Simulation summary

With r²SCAN, we obtain for Bi6TeO12 [R-3] an energy offset between the first and second valence bands of 0.00 eV.

Calculations on tetragonal rubidium tetraperoxotantalate [I-42m, No. 121] with r²SCAN yield a Rb 4p orbital occupancy per atom of 6.0, a barycentre of the filled part of the Rb 4p band referenced to the valence band edge Ev of -9.54 eV, a Ta 5d orbital occupancy per atom of 2.2, a barycentre of the filled part of the Ta 5d band referenced to the valence band edge Ev of -3.72 eV, an O 2p orbital occupancy per atom of 4.5 and a barycentre of the filled part of the O 2p band referenced to the valence band edge Ev of -3.27 eV.

Calculations on monoclinic NH4SCN [P21/c, No. 14] with r2SCAN+rVV10 yield a mean Bader charge on carbon atoms of 0.54 e, a mean Bader charge on hydrogen atoms of 0.49 e, a mean Bader charge on nitrogen atoms of -1.31 e and a mean Bader charge on sulfur atoms of 0.12 e.

With r2SCAN+rVV10 shifted to the HSE06 gap, we obtain for triclinic C9H13Cl2CuN3 [P-1, No. 2] a n (λ = 589 nm, E at 34° to b) of 1.61, a refractive index for 589 nm light polarised at an angle of 30° to the a-axis of 1.85 and a refractive index at 24° from [001] at a wavelength of 589 nm of 1.93.

With r²SCAN, we obtain for MAB phase Mo2AlB2 [Cmmm] an imaginary dielectric function ε2 (interband only) at 0.5 eV of 37, an imaginary dielectric function ε2 (interband only) at 0.75 eV of 21, an imaginary dielectric function ε2 (interband only) at 1 eV of 11, an imaginary dielectric function ε2 (interband only) at 1.25 eV of 8.1, an imaginary dielectric function ε2 (interband only) at 1.5 eV of 8.0 and an imaginary dielectric function ε2 (interband only) at 2 eV of 11.

Calculations on orthorhombic La4CuSi3 [Pmm2, No. 25] with r²SCAN yield a bulk modulus B0 of 60 GPa.

Calculations on monoclinic Ti2Pd3Sb [C2/m, No. 12] with r²SCAN yield a Sb 5p orbital occupancy per atom of 3.6 and an EF-referenced center of mass of the occupied Sb 5p partial DOS of -4.43 eV.

With r²SCAN, we obtain for orthorhombic SrScNi10 [Pmmm, No. 47] an elastic tensor component C11 of 293 GPa, an elastic tensor component C12 of 99.8 GPa, an elastic tensor component C13 of 85.6 GPa, an elastic tensor component C22 of 225 GPa, an elastic tensor component C23 of 102 GPa and an elastic tensor component C33 of 221 GPa.

With r²SCAN, we obtain for tetragonal HfNb2Si2 [P4/mbm, No. 127] a main component Vzz of the EFG tensor at Hf of -8.10 ×10²¹ V/m², a Hf quadrupolar asymmetry parameter ηQ of 0.00, a Hf quadrupolar coupling magnitude of 660 MHz, a maximum hafnium nuclear quadrupole resonance (NQR) frequency of 141 MHz, a main component Vzz of the EFG tensor at Nb of 1.86 ×10²¹ V/m² and a Nb quadrupolar asymmetry parameter ηQ of 0.86.

With r2SCAN shifted to the HSE06 gap, we obtain for monoclinic La2(CN2)3 [C2/m, No. 12] a photon energy at which the direct absorption coefficient reaches 1 μm⁻¹ of 3.84 eV, a computed absorption threshold measured from the band-gap energy of 0.04 eV, a photon energy at which the direct absorption coefficient reaches 10 μm⁻¹ of 4.69 eV, a direct absorption coefficient at 589 nm of 0.00 per μm and a maximum theoretical PV efficiency for a 0.5-micrometer-thick absorber (direct absorption only) of 0.2 %.

With r2SCAN+rVV10, we obtain for rhombohedral Tl3La3HfSe8 [R-3m, No. 166] an average Bader volume per Tl atom of 32.1 Å3, an average Bader volume per La atom of 22.3 Å3, an average Bader volume per Hf atom of 13.8 Å3 and an average Bader volume per Se atom of 36.3 Å3.

Calculations on rhombohedral MnIn2Se2S2 [R3m, No. 160] with HSE yield a computed bandgap energy of 0.06 eV.

With r²SCAN, we obtain for orthorhombic MgRh6In5 [Cmmm, No. 65] a Rh 4d orbital occupancy per atom of 8.5, an EF-referenced center of mass of the occupied Rh 4d partial DOS of -2.51 eV, an In 5s orbital occupancy per atom of 1.0, an EF-referenced center of mass of the occupied In 5s partial DOS of -6.93 eV, an In 5p orbital occupancy per atom of 2.1 and an EF-referenced center of mass of the occupied In 5p partial DOS of -4.08 eV.

Calculations on monoclinic CuIn3Sn [C2/m, No. 12] with r²SCAN yield a real part of the dielectric function at 633 nm of -32 and an Im(ε) at 633 nm of 23.

Calculations on orthorhombic CaBiTaO5 [Pbca, No. 61] with r2SCAN shifted to the HSE06 gap + SOC yield a long-wavelength index of refraction of 2.11, a high-frequency dielectric constant ε∞ of 4.46, a 589 nm refractive index of 2.18, a long-wavelength Δn of 0.027, a refractive-index anisotropy at 589 nm of 0.035 and a constringence of 24.

With r²SCAN, we obtain for orthorhombic Sc5In [Cmmm, No. 65] a ΔEf of -0.21 eV/atom.

With r²SCAN, we obtain for trigonal Pd3Pt6Ag [P-3m1, No. 164] a total spin magnetization with SOC of 0.00 μB per formula unit.

With r²SCAN, we obtain for TaRuOsAl [F-43m] a density of states at the Fermi energy of 0.018 per eV per atom.

With r²SCAN, we obtain for orthorhombic WAlSi [Fdd2, No. 43] a mean Bader charge on tungsten atoms of -1.04 e, a mean Bader charge on aluminum atoms of 1.92 e and a mean Bader charge on silicon atoms of -0.87 e.

With r²SCAN, we obtain for tetragonal YRh2Ge [I4/mmm, No. 139] a position of the reflectivity dip of 480 nm and a R_min at the reflectivity dip of 47 %.

With r²SCAN, we obtain for β-ZrNiH [Cmcm, No. 63] a density of states at the Fermi energy of 0.47 per eV per atom.

Calculations on triclinic C15H9F5N2O2 [P-1, No. 2] with r2SCAN+rVV10 yield an average Bader volume per C atom of 8.6 Å3, an average Bader volume per H atom of 5.3 Å3, an average Bader volume per O atom of 17.2 Å3, an average Bader volume per N atom of 13.5 Å3 and an average Bader volume per F atom of 14.8 Å3.

With r²SCAN, we obtain for NdRh3Si2 [Imma] (remark: 4f levels left out) a computed bandgap energy of 0.00 eV.

Calculations on hexagonal Ca3GaN3 [P63/m, No. 176] with r²SCAN yield a mean Bader charge on calcium atoms of 1.45 e, a mean Bader charge on gallium atoms of 1.12 e and a mean Bader charge on nitrogen atoms of -1.82 e.